{"formula": "YAg2CuF8", "sg": "P-1", "xc": "DFT (r2SCAN)", "remark": "metallic, and in good metals electrons carry most of the heat", "Pugh's ratio B/G": 3.25, "longitudinal sound velocity v_L [km s⁻¹]": 4.48, "shear sound velocity [km s⁻¹]": 2.09, "Debye velocity [km s⁻¹]": 2.36, "T_Debye [K]": 295, "κ_min [W/m-K]": 0.85}
{"formula": "triclinic C15H13Cl2CoN5S", "sg": "P-1", "xc": "r²SCAN+rVV10", "C–H nearest-neighbor distance [Å]": 1.08, "C–N nearest-neighbor distance [Å]": 1.15, "minimum N–N interatomic distance [Å]": 1.31, "minimum C–C interatomic distance [Å]": 1.39, "C–S nearest-neighbor distance [Å]": 1.71, "Co–N nearest-neighbor distance [Å]": 1.94}